With r2SCAN meta-GGA, we obtain for Nb4O5 [P42/nmc] a mass density of 7.02 g/cm^3, a formation energy with respect to competing phases of 14 meV per atom and a cohesive energy E_c of 6.85 eV atom⁻¹.
With r2SCAN meta-GGA, we obtain for YIrSn [Pnma] a mass density of 10.43 g/cm^3, a formation energy with respect to competing phases of -73 meV per atom, a cohesive energy E_c of 5.72 eV atom⁻¹ and a density of states at the Fermi level of 0.47 per eV per atom.
Calculations on Tl2SeO4 [Pnma] with r²SCAN+rVV10 yield a mass density of 7.23 g/cm^3, a formation energy with respect to competing phases of -38 meV per atom and a cohesive energy E_c of 3.62 eV atom⁻¹. Experimentally, it has a density of 7.043 g/cm³.
With r²SCAN+rVV10, we obtain for NbHf2Te2 [I4/mmm] a mass density of 9.75 g/cm^3, a formation energy with respect to competing phases of -39 meV per atom, a cohesive energy E_c of 5.72 eV atom⁻¹ and a density of states at the Fermi level of 0.43 per eV per atom.
Calculations on c-BN with r²SCAN+rVV10 yield a mass density of 3.51 g/cm^3, a formation energy with respect to competing phases of 22 meV per atom and a cohesive energy E_c of 6.94 eV atom⁻¹. Experimentally, it has a density of 3.5 g/cm³ (cubic (zincblende), X-ray lattice constant) and a cohesive energy of 6.8 eV per atom (zincblende).
With r2SCAN meta-GGA, we obtain for ZnCu3La3 [Cmcm] a mass density of 7.06 g/cm^3, a formation energy with respect to competing phases of 28 meV per atom, a cohesive energy E_c of 3.76 eV atom⁻¹ and a density of states at the Fermi level of 0.91 per eV per atom.
With r²SCAN+rVV10, we obtain for eta-Sn4Au [Ccce] a mass density of 8.91 g/cm^3, a formation energy with respect to competing phases of 55 meV per atom, a cohesive energy E_c of 3.55 eV atom⁻¹ and a density of states at the Fermi level of 0.41 per eV per atom. Experiment gives Sn4Au (η, PtSn4 type, Aea2) a density of 9.2 g/cm³.
Calculations on CaIrO3-type Al2O3 [Cmcm] with r²SCAN+rVV10 yield a mass density of 4.17 g/cm^3, a formation energy with respect to competing phases of 288 meV per atom and a cohesive energy E_c of 6.29 eV atom⁻¹. Experiment gives Al2O3 (phase not stated) a density of 3.986 g/cm³ (ceramic, submicron grains) and a cohesive energy of 734.05 kcal/mol, or 6.3663 eV per atom (enthalpy of atomisation at 298.15 K).
With r²SCAN+rVV10, we obtain for In7Ir2Y [I4/mmm] a mass density of 9.52 g/cm^3, a formation energy with respect to competing phases of 19 meV per atom, a cohesive energy E_c of 4.21 eV atom⁻¹ and a density of states at the Fermi level of 0.47 per eV per atom.
Calculations on Mo3NaSe3 [P63/m] with r²SCAN+rVV10 yield a mass density of 6.28 g/cm^3, a formation energy with respect to competing phases of -31 meV per atom and a cohesive energy E_c of 4.63 eV atom⁻¹.
Calculations on Au5AgGe [P4/mmm] with r2SCAN meta-GGA yield a mass density of 15.16 g/cm^3, a formation energy with respect to competing phases of 55 meV per atom, a cohesive energy E_c of 3.39 eV atom⁻¹ and a density of states at the Fermi level of 0.28 per eV per atom.
With r2SCAN meta-GGA, we obtain for RuNi2Sc8 [C2/m] a mass density of 4.44 g/cm^3, a formation energy with respect to competing phases of -2 meV per atom, a cohesive energy E_c of 4.67 eV atom⁻¹ and a density of states at the Fermi level of 1.10 per eV per atom.
With r2SCAN meta-GGA, we obtain for Rh48W23Sc [Pm] (non-spin-polarized) a mass density of 14.84 g/cm^3, a cohesive energy E_c of 6.51 eV atom⁻¹ and a density of states at the Fermi level of 0.359 per eV per atom.
Calculations on Mo7Cr8BiF48 [R-3] with r²SCAN+U yield a mass density of 4.38 g/cm^3 and a formation energy with respect to competing phases of 8 meV per atom.
Calculations on Hg2BeTe3 [Cmc21] with r2SCAN meta-GGA yield a mass density of 7.22 g/cm^3, a formation energy with respect to competing phases of 18 meV per atom and a cohesive energy E_c of 2.19 eV atom⁻¹.
With r²SCAN+U, we obtain for Fe4SrBaO8 [P-31m] a mass density of 4.59 g/cm^3 and a formation energy with respect to competing phases of -4 meV per atom.